Within DFT (r2SCAN), Ba2Pd4Ag3In3 (Cmmm) is found to have an average volume per atom of 23 Å³/atom.
the lanthanum gold silicide La₃Au₄Si₄ (Immm) was studied in DFT (r2SCAN), where its average volume per atom equals 21 Å³/atom.